1. B20 FeSi: r²SCAN+rVV10 maximum local magnetic moment 1.19 μB, saturation magnetisation μ_0M_s 0.56 T, unsigned degree of spin polarisation at E_F 83 %, energy change from FM to the most stable non-FM ordering 1 meV per magnetic atom; vs experimental value: FeSi (phase not stated): saturation moment per atom = 0.1 μB (5 K, disordered alloy, per Fe atom, magnetisation measurements)
2. hexagonal europium gold silicide (EuAuSi) (P-6m2): DFT-r2SCAN maximum local magnetic moment 6.77 μB, saturation magnetisation μ_0M_s 0.00 T, unsigned degree of spin polarisation at E_F 0.0 %, energy change from FM to the most stable non-FM ordering -1 meV per magnetic atom